DFT results

* lithium oxide (Li2O) (Fm-3m, cubic), 2.5 GPa: PBEsol (remark: doubtful) hole effective mass (harmonic mean over directions) 1.333 m_0
* aluminum yttrium oxide (AlYO3) (P3m1, trigonal): SCAN hole effective mass (harmonic mean over directions) 1.321 m_0
* tetragonal O2Zr, uniaxial strain ε = +3% along [110]: PBEsol (remark: doubtful) hole effective mass (harmonic mean over directions) 1.354 m_0
* marcasite-type OsP2 (Pnnm, orthorhombic): r2SCAN hole effective mass (harmonic mean over directions) 1.038 m_0
* antifluorite Rb2S (Fm-3m, cubic): WC (remark: doubtful) hole effective mass (harmonic mean over directions) 2.542 m_0
* yttrium gallium nitride (YGaN2) (P3m1, trigonal), (11-20) plane strained biaxially by -2.25%: PBEsol (remark: doubtful) hole effective mass (harmonic mean over directions) 2.177 m_0
* gallium aluminum phosphide (GaAlP2) (I-42d, tetragonal): r2SCAN+rVV10 hole effective mass (harmonic mean over directions) 0.295 m_0
* potassium gold oxide (K3AuO) (Pm-3m, cubic), (001) biaxial strain, ε∥ = -1.5%, ε⊥ = 0: PBEsol (remark: doubtful) hole effective mass (harmonic mean over directions) 1.828 m_0
* ZnO (F-43m), at 5 GPa: RPBE hole effective mass (harmonic mean over directions) 0.382 m_0 [observed: ZnO (wurtzite, P63mc) at ambient pressure: hole mass = 0.59 m_e]
* Li3As (P63/mmc): r2SCAN hole effective mass (harmonic mean over directions) 0.549 m_0
* cubic BAs (F-43m), +3% biaxial strain in the (001) plane, other dimensions held: LDA (VWN) hole effective mass (harmonic mean over directions) 0.218 m_0
* beryllium zinc sulfide (BeZnS2) (P6_3mc, hexagonal): revTPSS hole effective mass (harmonic mean over directions) 0.552 m_0
* CMgN2 (R-3m, rhombohedral), (0001) plane strained biaxially by +2.4%: BLYP hole effective mass (harmonic mean over directions) 1.306 m_0, E(ε) − E(0) 6.030 meV/atom, direction-averaged in-plane stress σip (positive for tension) 3.568 GPa
* scheelite-type CaMoO4: PBEsol (remark: doubtful) hole effective mass (harmonic mean over directions) 2.088 m_0
* N2SiZn (P3m1, trigonal): PBEsol hole effective mass (harmonic mean over directions) 0.638 m_0, Hill-averaged shear modulus GH 94.89 GPa, E_Hill 243.2 GPa, stiffness matrix element C11 321.6 GPa, stiffness matrix element C12 126.7 GPa
* magnesium zinc oxide (MgZnO2) (P-6m2, hexagonal), (0001) plane strained biaxially by -2%: PBEsol hole effective mass (harmonic mean over directions) 1.003 m_0, Hill-averaged shear modulus GH 49.07 GPa, E_Hill 133.2 GPa, stiffness matrix element C11 231.7 GPa, stiffness matrix element C12 180.5 GPa
* BaClF (P4/nmm, tetragonal), using the SrFCl cell parameters: PBEsol hole effective mass (harmonic mean over directions) 1.123 m_0
* SnSiO3 (R-3): PBEsol hole effective mass (harmonic mean over directions) 0.447 m_0, Hill-averaged shear modulus GH 39.58 GPa, E_Hill 93.64 GPa, stiffness matrix element C11 247.7 GPa, stiffness matrix element C12 69.83 GPa
* antifluorite Li2Te, ε = +2.4% along [111], all other strain components zero: LDA (VWN) hole effective mass (harmonic mean over directions) 0.459 m_0
* Ga3AlAs4 (I-42m): PBEsol hole effective mass (harmonic mean over directions) 0.114 m_0
* B1 ClCs: PBE (remark: doubtful) hole effective mass (harmonic mean over directions) 2.183 m_0
* cadmium tin oxide (CdSnO3) (R-3, rhombohedral), using the CdTiO3 cell parameters: PBEsol (remark: doubtful) hole effective mass (harmonic mean over directions) 2.086 m_0
* rock-salt BaSe, uniaxial strain ε = -1% along [110]: PBEsol hole effective mass (harmonic mean over directions) 0.448 m_0, E(ε) − E(0) 0.576 meV/atom, tension-positive uniaxial stress -0.475 GPa
* BrLiO3 (R3m, rhombohedral): PBE hole effective mass (harmonic mean over directions) 1.085 m_0